columbite MgNb2O6, antisite magnesium on the niobium sublattice by r²SCAN with HSE06 band edges (remark: further charges may be stable) => zero-phonon line energy E_ZPL for capture of a hole by the defect with charge -3 2.66 eV
InGa2N3 (Cmc21), interstitial N by r²SCAN with HSE06 band edges (remark: further charges may be stable) => ZPL energy for electron capture by the +2 charge state 1.68 eV, relaxation energy for electron capture in charge state +2 0.69 eV, average vibrational quantum for electron capture by a centre of charge +2 117 meV, classical activation energy for non-radiative electron capture by a centre of charge +2 0.35 eV, emission peak energy for radiative electron capture in charge state +2 0.99 eV, full width at half maximum of the emission band at room temperature for electron capture at charge +2 0.67 eV
K2TeO3 (P-3, No. 147), vanadium incorporated on the tellurium sublattice by r²SCAN with HSE06 band edges => zero-phonon line energy E_ZPL for capture of a hole by the defect with charge -1 2.69 eV, Franck-Condon shift dFC for capture of a hole by a center of charge -1 0.97 eV, average vibrational quantum for hole capture by a center of charge -1 45 meV, ΔEb (classical, nonradiative hole capture, q = -1) 0.76 eV, PL band maximum ħω_max for radiative capture of a VBM hole in charge state -1 1.72 eV, emission bandwidth at room temperature for hole capture by a center of charge -1 0.59 eV
α-BaHf(PO4)2, oxygen interstitial by r²SCAN with HSE06 band edges (remark: further charges may be stable) => ZPL energy for electron capture by the -1 charge state 3.47 eV
rhombohedral BaTiO3, nickel incorporated on the barium sublattice by r²SCAN with HSE06 band edges => zero-phonon line energy E_ZPL for capture of a hole by the defect with charge 0 2.01 eV
B-Nb2O5 (C2/c, No. 15), niobium vacancy by r²SCAN with HSE06 band edges => ZPL energy for electron capture by the +2 charge state 2.52 eV, relaxation energy for electron capture in charge state +2 1.22 eV, average vibrational quantum for electron capture by a centre of charge +2 64 meV, Huang–Rhys factor S (lower bound, electron capture, q = +2) 19.0, classical activation energy for non-radiative electron capture by a centre of charge +2 0.35 eV, emission peak energy for radiative electron capture in charge state +2 1.30 eV
NaBS2O8 (P2/c), Cl on O's site, site 4g at 0.16 0.15 0.99 by r²SCAN with HSE06 band edges (remark: further charges may be stable) => ZPL energy for electron capture by the +1 charge state 4.44 eV, relaxation energy for electron capture in charge state +1 2.97 eV, average vibrational quantum for electron capture by a centre of charge +1 64 meV, Huang–Rhys factor S (lower bound, electron capture, q = +1) 46.3, classical activation energy for non-radiative electron capture by a centre of charge +1 0.18 eV, emission peak energy for radiative electron capture in charge state +1 1.47 eV
anatase TiO2 (I41/amd, No. 141), oxygen interstitial by r²SCAN with HSE06 band edges (remark: further charges may be stable) => ZPL energy for electron capture by the +3 charge state 2.51 eV, relaxation energy for electron capture in charge state +3 1.02 eV, average vibrational quantum for electron capture by a centre of charge +3 87 meV, Huang–Rhys factor S (lower bound, electron capture, q = +3) 11.8, classical activation energy for non-radiative electron capture by a centre of charge +3 0.54 eV, emission peak energy for radiative electron capture in charge state +3 1.49 eV
LiTa3O8 (C2/c), interstitial O by r²SCAN with HSE06 band edges => ZPL energy for electron capture by the +1 charge state 3.13 eV, relaxation energy for electron capture in charge state +1 1.44 eV, emission peak energy for radiative electron capture in charge state +1 1.69 eV
Na3Ag3W2O6F6 (R-3), Ni on W's site by r²SCAN with HSE06 band edges => zero-phonon line energy E_ZPL for capture of a hole by the defect with charge -2 2.11 eV, Franck-Condon shift dFC for capture of a hole by a center of charge -2 0.68 eV, average vibrational quantum for hole capture by a center of charge -2 29 meV, PL band maximum ħω_max for radiative capture of a VBM hole in charge state -2 1.44 eV, emission bandwidth at room temperature for hole capture by a center of charge -2 0.46 eV
BaHf2O5 (C2/m, No. 12), manganese incorporated on the hafnium sublattice, atomic position 4i: 0.46, 0, 0.29 by r²SCAN with HSE06 band edges (remark: further charges may be stable) => ZPL energy for electron capture by the 0 charge state 2.99 eV, relaxation energy for electron capture in charge state 0 1.25 eV, average vibrational quantum for electron capture by a centre of charge 0 82 meV, Huang–Rhys factor S (lower bound, electron capture, q = 0) 15.4, classical activation energy for non-radiative electron capture by a centre of charge 0 0.60 eV, emission peak energy for radiative electron capture in charge state 0 1.73 eV
NaY(PO4)F (C2/m), O on F's site by r²SCAN with HSE06 band edges (remark: further charges may be stable) => ZPL energy for electron capture by the 0 charge state 5.22 eV, relaxation energy for electron capture in charge state 0 1.59 eV, average vibrational quantum for electron capture by a centre of charge 0 49 meV, emission peak energy for radiative electron capture in charge state 0 3.63 eV, full width at half maximum of the emission band at room temperature for electron capture at charge 0 0.76 eV
CaGe4O9 (C2, No. 5), antisite germanium on the calcium sublattice by r²SCAN with HSE06 band edges => ZPL energy for electron capture by the +2 charge state 3.20 eV, relaxation energy for electron capture in charge state +2 2.25 eV, average vibrational quantum for electron capture by a centre of charge +2 44 meV, classical activation energy for non-radiative electron capture by a centre of charge +2 0.10 eV, emission peak energy for radiative electron capture in charge state +2 0.94 eV, full width at half maximum of the emission band at room temperature for electron capture at charge +2 0.89 eV
wolframite-type GaTaO4 (P2/c, No. 13), tungsten incorporated on the tantalum sublattice by r²SCAN with HSE06 band edges => zero-phonon line energy E_ZPL for capture of a hole by the defect with charge 0 3.97 eV, Franck-Condon shift dFC for capture of a hole by a center of charge 0 0.93 eV, average vibrational quantum for hole capture by a center of charge 0 83 meV, lower limit on the Huang–Rhys factor for hole capture by a center of charge 0 11.1, ΔEb (classical, nonradiative hole capture, q = 0) 2.50 eV, PL band maximum ħω_max for radiative capture of a VBM hole in charge state 0 3.04 eV
CaBi2HfO6 (R3, No. 146), niobium incorporated on the hafnium sublattice by r²SCAN with HSE06 band edges => zero-phonon line energy E_ZPL for capture of a hole by the defect with charge 0 3.09 eV, Franck-Condon shift dFC for capture of a hole by a center of charge 0 1.58 eV, average vibrational quantum for hole capture by a center of charge 0 29 meV, lower limit on the Huang–Rhys factor for hole capture by a center of charge 0 54.0, ΔEb (classical, nonradiative hole capture, q = 0) 0.36 eV, PL band maximum ħω_max for radiative capture of a VBM hole in charge state 0 1.51 eV
BaLa2O4 (Fd-3m, No. 227), nitrogen incorporated on the oxygen sublattice by r²SCAN with HSE06 band edges => ZPL energy for electron capture by the 0 charge state 2.63 eV
MgAl2O4 spinel, vanadium incorporated on the magnesium sublattice by r²SCAN with HSE06 band edges => ZPL energy for electron capture by the +2 charge state 4.67 eV, relaxation energy for electron capture in charge state +2 1.33 eV, average vibrational quantum for electron capture by a centre of charge +2 93 meV, Huang–Rhys factor S (lower bound, electron capture, q = +2) 14.3, classical activation energy for non-radiative electron capture by a centre of charge +2 2.11 eV, emission peak energy for radiative electron capture in charge state +2 3.35 eV
GaAl2N3 (Cc, No. 9), nitrogen interstitial by r²SCAN with HSE06 band edges (remark: further charges may be stable) => zero-phonon line energy E_ZPL for capture of a hole by the defect with charge 0 2.30 eV
CsNbB2O6 (Pmn21, No. 31), tungsten incorporated on the niobium sublattice by r²SCAN with HSE06 band edges => zero-phonon line energy E_ZPL for capture of a hole by the defect with charge 0 4.11 eV
Al17O21N3 (P1, No. 1), antisite aluminum on the nitrogen sublattice, Wyckoff site 1a, x = 0.48, y = 0.24, z = 0.51 by r²SCAN with HSE06 band edges => zero-phonon line energy E_ZPL for capture of a hole by the defect with charge 0 4.50 eV, Franck-Condon shift dFC for capture of a hole by a center of charge 0 1.35 eV, average vibrational quantum for hole capture by a center of charge 0 67 meV, lower limit on the Huang–Rhys factor for hole capture by a center of charge 0 20.1, ΔEb (classical, nonradiative hole capture, q = 0) 1.83 eV, PL band maximum ħω_max for radiative capture of a VBM hole in charge state 0 3.14 eV
Si, arsenic in an interstitial position by DFT-HSE06 => ZPL energy for electron capture by the +1 charge state 0.67 eV, relaxation energy for electron capture in charge state +1 0.19 eV, average vibrational quantum for electron capture by a centre of charge +1 30 meV, emission peak energy for radiative electron capture in charge state +1 0.48 eV, full width at half maximum of the emission band at room temperature for electron capture at charge +1 0.24 eV
BaAl(BO3)F2 (P-62c, No. 190), vanadium incorporated on the aluminum sublattice by r²SCAN with HSE06 band edges => ZPL energy for electron capture by the +1 charge state 4.79 eV, relaxation energy for electron capture in charge state +1 1.30 eV, average vibrational quantum for electron capture by a centre of charge +1 96 meV, Huang–Rhys factor S (lower bound, electron capture, q = +1) 13.6, classical activation energy for non-radiative electron capture by a centre of charge +1 2.33 eV, emission peak energy for radiative electron capture in charge state +1 3.49 eV
ZnO, chromium incorporated on the zinc sublattice by DFT-HSE06 (remark: further charges may be stable) => zero-phonon line energy E_ZPL for capture of a hole by the defect with charge +1 1.48 eV
GaNbO4 (C2/m), Nb on Ga's site by r²SCAN with HSE06 band edges (remark: further charges may be stable) => zero-phonon line energy E_ZPL for capture of a hole by the defect with charge +1 3.89 eV, Franck-Condon shift dFC for capture of a hole by a center of charge +1 0.60 eV, average vibrational quantum for hole capture by a center of charge +1 90 meV, lower limit on the Huang–Rhys factor for hole capture by a center of charge +1 6.6, ΔEb (classical, nonradiative hole capture, q = +1) 4.55 eV, PL band maximum ħω_max for radiative capture of a VBM hole in charge state +1 3.29 eV
Zn4V2O9 (P21, No. 4), antisite vanadium on the zinc sublattice, Wyckoff site 2a, x = 0.28, y = 0.7, z = 0.39 by r²SCAN with HSE06 band edges => zero-phonon line energy E_ZPL for capture of a hole by the defect with charge +2 2.01 eV, Franck-Condon shift dFC for capture of a hole by a center of charge +2 0.98 eV, average vibrational quantum for hole capture by a center of charge +2 77 meV, lower limit on the Huang–Rhys factor for hole capture by a center of charge +2 12.8, ΔEb (classical, nonradiative hole capture, q = +2) 0.27 eV, PL band maximum ħω_max for radiative capture of a VBM hole in charge state +2 1.02 eV
chalcopyrite CuAlS2 (I-42d, No. 122), gadolinium incorporated on the copper sublattice by r²SCAN with HSE06 band edges => zero-phonon line energy E_ZPL for capture of a hole by the defect with charge +1 1.77 eV, Franck-Condon shift dFC for capture of a hole by a center of charge +1 0.49 eV, average vibrational quantum for hole capture by a center of charge +1 26 meV, PL band maximum ħω_max for radiative capture of a VBM hole in charge state +1 1.28 eV, emission bandwidth at room temperature for hole capture by a center of charge +1 0.39 eV
tetragonal scheelite BiVO4, antisite vanadium on the bismuth sublattice by r²SCAN with HSE06 band edges => ZPL energy for electron capture by the +1 charge state 1.65 eV, relaxation energy for electron capture in charge state +1 0.93 eV, average vibrational quantum for electron capture by a centre of charge +1 61 meV, classical activation energy for non-radiative electron capture by a centre of charge +1 0.14 eV, emission peak energy for radiative electron capture in charge state +1 0.73 eV, full width at half maximum of the emission band at room temperature for electron capture at charge +1 0.62 eV
chalcopyrite BeGeAs2, germanium interstitial by r²SCAN with HSE06 band edges => zero-phonon line energy E_ZPL for capture of a hole by the defect with charge +1 0.87 eV, Franck-Condon shift dFC for capture of a hole by a center of charge +1 0.07 eV, PL band maximum ħω_max for radiative capture of a VBM hole in charge state +1 0.80 eV, emission bandwidth at room temperature for hole capture by a center of charge +1 0.14 eV
ScVTe2O8 (P21/c, No. 14), antisite vanadium on the tellurium sublattice, Wyckoff 4e, x = 0.35, y = 0.74, z = 0.28 by r²SCAN+rVV10 with HSE06 band edges => zero-phonon line energy E_ZPL for capture of a hole by the defect with charge 0 2.06 eV, Franck-Condon shift dFC for capture of a hole by a center of charge 0 0.95 eV, average vibrational quantum for hole capture by a center of charge 0 70 meV, ΔEb (classical, nonradiative hole capture, q = 0) 0.32 eV, PL band maximum ħω_max for radiative capture of a VBM hole in charge state 0 1.11 eV, emission bandwidth at room temperature for hole capture by a center of charge 0 0.65 eV
BaNbSbO6 (P-31c, No. 163), tungsten incorporated on the niobium sublattice by r²SCAN with HSE06 band edges => zero-phonon line energy E_ZPL for capture of a hole by the defect with charge 0 3.40 eV, Franck-Condon shift dFC for capture of a hole by a center of charge 0 0.63 eV, average vibrational quantum for hole capture by a center of charge 0 70 meV, lower limit on the Huang–Rhys factor for hole capture by a center of charge 0 9.1, ΔEb (classical, nonradiative hole capture, q = 0) 3.02 eV, PL band maximum ħω_max for radiative capture of a VBM hole in charge state 0 2.77 eV
M-type HoTaO4, tungsten incorporated on the tantalum sublattice by r²SCAN with HSE06 band edges (remark: further charges may be stable) => zero-phonon line energy E_ZPL for capture of a hole by the defect with charge 0 3.99 eV, Franck-Condon shift dFC for capture of a hole by a center of charge 0 0.95 eV, average vibrational quantum for hole capture by a center of charge 0 83 meV, lower limit on the Huang–Rhys factor for hole capture by a center of charge 0 11.5, ΔEb (classical, nonradiative hole capture, q = 0) 2.41 eV, PL band maximum ħω_max for radiative capture of a VBM hole in charge state 0 3.03 eV
BaAu2O4 (I41/a), interstitial Ba by r²SCAN with HSE06 band edges (remark: further charges may be stable) => ZPL energy for electron capture by the +1 charge state 1.86 eV, relaxation energy for electron capture in charge state +1 0.35 eV, average vibrational quantum for electron capture by a centre of charge +1 39 meV, emission peak energy for radiative electron capture in charge state +1 1.51 eV, full width at half maximum of the emission band at room temperature for electron capture at charge +1 0.34 eV